Within r2SCAN+SOC, orthorhombic ordered W<sub>0.5</sub>Mo<sub>1.5</sub>Ta [Cmm2, #35] is found to have a ΔE<sub>f</sub> of -0.04 eV/atom.

MnIr [Cmmm] was studied in MACE-MPA-0 (machine-learned potential) (remark: not the ground state), where its ΔE<sub>f</sub> equals -0.20 eV/atom.

Within DFT-r2SCAN, CaMo2O5 [P21/m] is found to have a ΔE<sub>f</sub> of -2.19 eV/atom.

tetragonal MnHg<sub>3</sub>Se<sub>4</sub> [P-42m, #111] was studied in r2SCAN+rVV10 (remark: doubtful: it includes the strain energy of another functional's geometry), where its ΔE<sub>f</sub> equals -0.39 eV/atom.

Within DFT-r2SCAN, tetragonal Zr<sub>4</sub>CoAg [P4/mmm, #123] is found to have a ΔE<sub>f</sub> of -0.16 eV/atom.

Within DFT-r2SCAN, Gd2Ni2GeSi [P-6m2] is found to have a ΔE<sub>f</sub> of -0.74 eV/atom.

Within DFT-HSE06, orthorhombic B<sub>5</sub>N<sub>2</sub>As<sub>3</sub> [Imm2, #44] is found to have a ΔE<sub>f</sub> of -0.04 eV/atom.

rhombohedral ordered Ta<sub>0.6</sub>Nb<sub>0.4</sub> [R-3m, #166] was studied in DFT-r2SCAN, where its ΔE<sub>f</sub> equals 0.00 eV/atom.